HSE06 ΔSCF on r2SCAN geometries gives a Ga atom (neighbours O at 1.81, 1.85 and 1.89 Å; H at 1.60 Å; nearest metal Ga at 3.18 Å; 1.6 Å from the defect) at an O vacancy holding two H (charge +2; as one H on metal and a hydroxyl; the missing O was bonded to 1 In, 1 Ga and 1 Zn; nearest metals Ga at 1.8 Å, In at 2.4 Å, Zn at 2.5 Å, Zn at 3.0 Å and Ga at 3.6 Å) in amorphous InGaZnO4 (remark: not checked against measurements; a learned potential made the glass; without the cell's charged background, about 0.2 eV higher per unit of positive charge) a Ga 2p chemical shift in binding energy, referenced to the average of all Ga sites in the defect-free film of 0.41 eV.